First-principles data

1. full-Heusler Ni$_{2}$MnSb (110) surface, 8.4 Å thick: DFT-LDA theoretical band gap 0.00 eV
2. BiSbSeTe$_{2}$ [R3m], 2D form, N = 3 layers: PBE+D3(BJ) theoretical band gap 0.29 eV